cubic gallium arsenide (GaAs) in F4̄3m, nitrogen on the arsenic sublattice at the Ga-core 30° Shockley partial dislocation, Burgers vector 1/6⟨112⟩, line along ⟨110⟩, glide plane (111), core structure: glide set, with its core atoms paired along the line, one defect per 16.0 Å of line / r2SCAN meta-GGA / shortest interatomic distance from N in the bulk crystal (charge state 0) 2.07 Å / q_Löwdin(N), bulk, defect charge 0 -0.71 e / bulk defect relaxation volume (q = 0) -29.3 Å3
cubic SiC in F4̄3m, C-site N in the core of the 90° C-core Shockley partial, Burgers vector 1/6⟨112⟩, line along ⟨110⟩, glide plane (111), core structure: glide set, with the double-period reconstruction, one defect per 12.3 Å of line / r2SCAN meta-GGA / shortest interatomic distance from N in the bulk crystal (charge state +1) 1.91 Å / q_Löwdin(N), bulk, defect charge +1 -0.86 e